{"compound": "Sn3S4Se2", "system": "sheet", "method": "PBE+D3(BJ)", "EA [eV]": 5.12}
{"compound": "PbZnSSe", "space_group": "Pmm2", "method": "DFT (PBE)", "low-frequency dielectric constant": 12.7}
{"compound": "Nb₂MoVO₈", "space_group": "Pm", "method": "DFT (PBE)", "remark": "doubtful: it includes the strain energy of another functional's geometry", "E_f [eV atom⁻¹]": -2.32}
{"compound": "NiPtAg6Cu8", "space_group": "Pm", "system": "-1.2% biaxial strain in the (010) plane", "method": "DFT (PBEsol)", "calculated band-gap energy [eV]": 0.00}
{"compound": "Ru₄GeSi₃", "space_group": "R3", "system": "+1.5% uniaxial strain along [0001], other dimensions held", "method": "DFT (PBE)", "mean nearest-neighbour distance [Å]": 2.415, "shortest Si–X distance (X in the first shell) [Å]": 2.402, "longest Si–neighbour distance in the first coordination sphere [Å]": 3.045}
{"compound": "Ge3Si5", "space_group": "P3m1", "method": "DFT-LDA", "calculated band-gap energy [eV]": 0.30}
{"compound": "TiTeSe", "space_group": "P3m1", "method": "DFT-LDA", "calculated band-gap energy [eV]": 0.00}
{"compound": "W₂MoSi₆", "space_group": "C2/m", "system": "-3% biaxial strain in the (001) plane", "method": "DFT (PBE)", "length of lattice vector a [Å]": 8.250, "lattice constant b [Å]": 3.128, "c [Å]": 9.772, "ρ_calc [g/cm³]": 8.944, "mean nearest-neighbour distance [Å]": 2.554, "shortest Mo–X distance (X in the first shell) [Å]": 2.567}
{"compound": "Mn₃Ge", "space_group": "Pm3̄m", "measured": "Mn3Ge (D0_22, I4/mmm): saturation moment per atom 0.23 μB (298 K, composition Mn3.4Ge)", "method": "MS2", "total magnetic moment per atom [μ_B/atom]": 1.51}
{"compound": "PbZnO₂", "space_group": "P4/nmm", "system": "+3% biaxial strain in the (001) plane", "method": "DFT (PBEsol)", "remark": "doubtful: the gap is so narrow that the bands may be inverted", "effective mass of electrons [m0]": 0.24}
{"compound": "thortveitite (scandium pyrosilicate)", "method": "GW (G0W0 from PBE)", "calculated band-gap energy [eV]": 7.20}
{"compound": "NaScTe2", "space_group": "I4/mcm", "system": "on the lattice of NaAlTe2", "method": "DFT (PBEsol)", "orientationally averaged effective hole mass (harmonic average) [m0]": 0.526}
{"compound": "lead oxymolybdate", "space_group": "C2/m", "system": "-1% uniaxial strain along [010]", "method": "DFT (r2SCAN)", "orientationally averaged effective hole mass (harmonic average) [m0]": 1.921, "strain energy per atom [meV/atom]": 0.442, "σ (uniaxial, tension positive) [GPa]": -0.663}
{"compound": "Mn₂AsCl", "space_group": "P4mm", "method": "RPBE", "total magnetic moment per atom [μ_B/atom]": 0.00}
{"compound": "LiBiTi₂O₆", "space_group": "R3", "system": "+1.5% biaxial strain in the (0001) plane", "method": "DFT (PBEsol)", "remark": "doubtful", "effective mass of electrons [m0]": 0.89}
{"compound": "MgH₂MoO₅", "space_group": "P1̄", "system": "+1% uniaxial strain along [001]", "method": "DFT (PBE)", "longest Mg–neighbour distance in the first coordination sphere [Å]": 2.207, "average strain perpendicular to the loading direction [%]": -0.184}